Simulation summary

Formula  System  Functional  Remark  Activation enthalpy at 298 K (from separated reactants, singlet path) [kJ/mol]
formation of IrH(Me-amd)(OH)(CO)2 from Ir(Me-amd)(CO)2 and H2O by gas-phase oxidative addition  Me-amd: N,N'-dimethylacetamidinate  PBE0-D3(BJ)//ωB97X-D3(BJ)  the same calculation in ωB97M-V missed its lab check on activation energies  150.2
gas-phase protolysis Ir(CH2CHCHCH2)Cp + HCOOH → Ir(CH2CHCHCH2)(HCOO) + CpH  -  r2SCAN-D4//ωB97X-D3(BJ)  the same calculation in ωB97M-V missed its lab check on activation energies; the saddle lies below the separated products  99.3
gas-phase formation of SiF2(CH3)2 and CH4 from SiF(CH3)3 and HF by protonolysis  -  r2SCAN-D4//ωB97X-D3(BJ)  the same calculation in ωB97M-V missed its lab check on activation energies  102.9
exchange reaction SnH(CH3)3(g) + AlH3(g) → SnH2(CH3)2(g) + AlH2(CH3)(g)  -  ωB97M-V//ωB97X-D3(BJ)  not checked against measurements  25.6
gas-phase ligand exchange WH2Cp2 + Al(C2H5)3 → WH(C2H5)Cp2 + AlH(C2H5)2  -  PW6B95-D3(BJ)//ωB97X-D3(BJ)  not checked against measurements  127.1
exchange reaction SiH2I2(g) + SnCl4(g) → SiHClI2(g) + SnHCl3(g)  -  r2SCAN-D4//ωB97X-D3(BJ)  not checked against measurements  106.8
gas-phase formation of AlI3 and C2H6 from Al(C2H5)I2 and HI by protonolysis  -  r2SCAN-D4//ωB97X-D3(BJ)  the same calculation in ωB97M-V missed its lab check on activation energies  -1.1
gas-phase formation of B(OH)3 and HCl from BCl(OH)2 and H2O by protonolysis  -  CCSD(T)//ωB97X-D3(BJ)  the same calculation in ωB97M-V missed its lab check on activation energies  53.4